We ran HSE06+D3 on monoclinic LiH3O2 [C2/m] and found that its average nearest-neighbor distance for oxygen atoms is 0.985 Å.

We ran DFT-r2SCAN on monoclinic SnTaNbS5O [Cm] and found that its average nearest-neighbor distance for oxygen atoms is 1.946 Å and its average nearest-neighbor distance for sulfur atoms is 2.330 Å.